Calculated properties

Within DFT (r2SCAN), a neutral Ge vacancy (site 5 of 5) in SnGe9 (space group I-4m2) (30-atom cell, Ge-rich) is found to have a formation energy of 1.99 eV. A neutral Al interstitial (Al_i) in Al3GaIn2Sb6 (space group P-4m2, No. 115) (24-atom cell, μi = μi(pure element)) was studied in r2SCAN+D3(BJ)-ATM (remark: doubtful: it includes the strain energy of another functional's geometry), where its formation energy equals 2.42 eV. Within DFT (PBEsol), neutral O at an interstitial site (O_i) in NiRhMg4 (space group I422, No. 97) (24-atom cell, μi = μi(pure element)) is found to have a formation energy of -3.61 eV. Within DFT (PBEsol), a neutral vacancy on the Hf sublattice (V_Hf) (site 2 of 5) in GaIn3Hf12 (space group P4/mmm, No. 123) (32-atom cell, μi = μi(pure element)) is found to have a formation energy of 1.72 eV. A neutral In vacancy (site 1 of 4) in In4GaAlP6 (space group P3m1) (48-atom cell, from the pure elements) was studied in MS-B86bl (remark: doubtful: it includes the strain energy of another functional's geometry), where its formation energy equals 3.88 eV. A neutral Pb-on-Se antisite (site 2 of 2) in Pb7Se4Te3 (space group Immm) (28-atom cell, from the pure elements) was studied in DFT (LDA) (remark: doubtful: it includes the strain energy of another functional's geometry), where its formation energy equals 2.35 eV. Neutral Se on the Ag site (Se_Ag) in SnAg4Se5 (space group I4/m, No. 87) (40-atom cell, μi = μi(pure element)) was studied in DFT (PBEsol), where its formation energy equals 0.21 eV. Within PET-OMat-S (machine-learned potential), a neutral vacancy on the As sublattice (V_As) (site 2 of 5) in GaIn6As5Sb2 (space group Cm, No. 8) (42-atom cell, μi = μi(pure element)) is found to have a formation energy of 2.15 eV. Within DFT (PBEsol), neutral P on the In site (P_In) (site 1 of 3) in AlIn7P8 (space group Fmm2, No. 42) (32-atom cell, μi = μi(pure element)) is found to have a formation energy of 2.16 eV. Within DFT (LDA), a neutral vacancy on the Se sublattice (V_Se) (site 4 of 4) in Ti5NaSe8 (space group C2/m, No. 12) (28-atom cell, μi = μi(pure element)) (remark: doubtful: it includes the strain energy of another functional's geometry) is found to have a formation energy of 2.88 eV. A neutral vacancy on the Sr sublattice (V_Sr) (11-fold site) in Bi2ZnSr6 (space group P31m, No. 157) (27-atom cell, μi = μi(pure element)) was studied in optB88-vdW, where its formation energy equals 0.71 eV. A neutral vacancy on the Si sublattice (V_Si) (site 1 of 3) in Ni4Co2Hf3Si6 (space group C2/m, No. 12) (45-atom cell, μi = μi(pure element)) was studied in r2SCAN+rVV10 (remark: doubtful: it includes the strain energy of another functional's geometry), where its formation energy equals 3.24 eV.